Computed values

With r²SCAN, we obtain for tetragonal V$_5$RuGe$_2$ (#115) a phonon contribution to the basal-plane electrical resistivity at 300 K of 77.87 μΩ cm, a ρ$_c$ (phonon-limited, 300 K) of 58.32 μΩ cm, an EPC constant λ of 0.522 and a 300 K electron mean free path of 2.706 nm.
With r²SCAN, we obtain for rhombohedral Co$_3$PtSi$_4$ (#146) a phonon contribution to the basal-plane electrical resistivity at 300 K of 46.15 μΩ cm, a ρ$_c$ (phonon-limited, 300 K) of 42.18 μΩ cm, an EPC constant λ of 0.397 and a 300 K electron mean free path of 4.134 nm.